Calculations on monoclinic IrSbAs (No. 14) with r²SCAN shifted to the HSE06 gap yield a refractive index at 589 nm for light polarized along b of 4.79, a RI at 589 nm (20° from the c axis) of 4.86 and a refractive index n at 44° from [100] (λ = 589 nm) of 5.08.
With r²SCAN+rVV10 shifted to the HSE06 gap, we obtain for monoclinic C18H12Cl4 (No. 14) a refractive index n at 14° from [100] (λ = 589 nm) of 1.68, a refractive index at 589 nm for light polarized along b of 2.66 and a RI at 589 nm (14° from the c axis) of 4.10.
Calculations on monoclinic LiPbI3 (lithium lead iodide) (No. 11) with r²SCAN shifted to the HSE06 gap with spin–orbit coupling yield a refractive index n at 6° from [100] (λ = 589 nm) of 2.43, a 589 nm index of refraction with vibration direction nearly normal to (001) of 2.55 and a refractive index at 589 nm for light polarized along b of 2.62.
With r²SCAN shifted to the HSE06 gap with spin–orbit coupling, we obtain for trigonal CdAt (No. 164) a refractive index perpendicular to the c axis at 589 nm of 2.89 and a c-axis refractive index at 589 nm of 3.18.
With r²SCAN+U shifted to the HSE06 gap, we obtain for rhombohedral CrVMo2O6 (No. 146) a refractive index perpendicular to the c axis at 589 nm of 2.63 and a c-axis refractive index at 589 nm of 3.00.
With r²SCAN+rVV10 shifted to the HSE06 gap, we obtain for triclinic C12H8Cl2N2O4S (No. 2) a refractive index n at 47° from [100] (λ = 589 nm) of 1.76, a refractive index at 589 nm in a direction 44° from the b axis of 1.79 and a RI at 589 nm (45° from the c axis) of 1.96.
Calculations on monoclinic K2TlMoCl8 (No. 10) with r²SCAN+U+rVV10 shifted to the HSE06 gap yield a refractive index n at 21° from [100] (λ = 589 nm) of 1.75, a RI at 589 nm (22° from the c axis) of 1.95 and a refractive index at 589 nm for light polarized along b of 2.06.
Calculations on rhombohedral Zn4TeSe3 (No. 160) with r²SCAN shifted to the HSE06 gap with spin–orbit coupling yield a refractive index perpendicular to the c axis at 589 nm of 2.72 and a c-axis refractive index at 589 nm of 2.76.
With r²SCAN+rVV10 shifted to the HSE06 gap, we obtain for monoclinic C13H16O2 (No. 4) a refractive index n at 18° from [100] (λ = 589 nm) of 1.62, a refractive index at 589 nm for light polarized along b of 1.63 and a RI at 589 nm (37° from the c axis) of 1.79.
Calculations on orthorhombic CoF2 (cobalt(II) fluoride) (No. 60) with r²SCAN+U shifted to the HSE06 gap yield a RI at 589 nm (along a) of 1.54, a refractive index at 589 nm for light polarized along b of 1.56 and a c-axis refractive index at 589 nm of 1.57. Experimentally, CoF2 (P42/mnm) has a refractive index of 1.52 (at 589 nm, in the basal plane) and a refractive index of 1.547 (at 589 nm, along c).
With r²SCAN+rVV10 shifted to the HSE06 gap, we obtain for CsLaGeS4 (P21/m) a RI at 589 nm (34° from the c axis) of 2.23, a refractive index at 589 nm for light polarized along b of 2.28 and a refractive index n at 15° from [100] (λ = 589 nm) of 2.32.
With r²SCAN shifted to the HSE06 gap, we obtain for monoclinic Na2Sc(CO3)(PO4) (No. 11) a refractive index at 589 nm for light polarized along b of 1.54, a refractive index at 589 nm nearly normal to the bc plane of 1.58 and a RI at 589 nm (8° from the c axis) of 1.63.
Calculations on triclinic C40H28O2P2 (No. 2) with r²SCAN+rVV10 shifted to the HSE06 gap yield a RI at 589 nm (53° from the c axis) of 1.83, a refractive index at 589 nm in a direction 35° from the b axis of 1.95 and a refractive index n at 42° from [100] (λ = 589 nm) of 2.32.
With r²SCAN shifted to the HSE06 gap, we obtain for PaPuVO6 (P-31c) a refractive index perpendicular to the c axis at 589 nm of 3.23 and a c-axis refractive index at 589 nm of 2.34.
With r²SCAN+rVV10 shifted to the HSE06 gap, we obtain for orthorhombic BaHgSnS4 (No. 40) a RI at 589 nm (along a) of 2.40, a refractive index at 589 nm for light polarized along b of 2.42 and a c-axis refractive index at 589 nm of 2.62.
With r²SCAN+rVV10 shifted to the HSE06 gap, we obtain for monoclinic C10H9NO (No. 4) a RI at 589 nm (along a) of 1.63, a refractive index at 589 nm for light polarized along b of 1.85 and a refractive index along c* at a wavelength of 589 nm of 1.94.
With r²SCAN+U shifted to the HSE06 gap, we obtain for Rb3CeAc2O6 (C2/m) a refractive index along c* at a wavelength of 589 nm of 1.82, a RI at 589 nm (along a) of 1.89 and a refractive index at 589 nm for light polarized along b of 1.89.
With r²SCAN shifted to the HSE06 gap, we obtain for monoclinic Ag2MgSiSe3S (No. 8) a refractive index n at 14° from [100] (λ = 589 nm) of 2.58, a refractive index at 589 nm for light polarized along b of 2.66 and a RI at 589 nm (48° from the c axis) of 2.69.
Calculations on rhombohedral RbRh(SeO4)2 (No. 148) with r²SCAN shifted to the HSE06 gap yield a refractive index perpendicular to the c axis at 589 nm of 1.91 and a c-axis refractive index at 589 nm of 1.87.
Calculations on RbUO3Br (P21/m) with r²SCAN shifted to the HSE06 gap yield a refractive index n at 26° from [100] (λ = 589 nm) of 1.86, a RI at 589 nm (40° from the c axis) of 1.90 and a refractive index at 589 nm for light polarized along b of 1.99.
With r²SCAN+U shifted to the HSE06 gap, we obtain for monoclinic CaVP4O12 (No. 15) a refractive index at 589 nm nearly normal to the bc plane of 1.60, a refractive index at 589 nm for light polarized along b of 1.61 and a RI at 589 nm (8° from the c axis) of 1.62.
With r²SCAN+rVV10 shifted to the HSE06 gap, we obtain for orthorhombic LiBaNdS3 (No. 62) a RI at 589 nm (along a) of 2.38, a refractive index at 589 nm for light polarized along b of 2.43 and a c-axis refractive index at 589 nm of 2.34.
Calculations on FeSbF4 (C2/m) with r²SCAN+U shifted to the HSE06 gap yield a RI at 589 nm (along a) of 1.80, a refractive index at 589 nm for light polarized along b of 1.86 and a refractive index along c* at a wavelength of 589 nm of 2.20.
Calculations on monoclinic YInI6 (No. 5) with r²SCAN shifted to the HSE06 gap with spin–orbit coupling yield a 589 nm index of refraction with vibration direction nearly normal to (001) of 2.35, a refractive index n at 3° from [100] (λ = 589 nm) of 2.48 and a refractive index at 589 nm for light polarized along b of 2.48.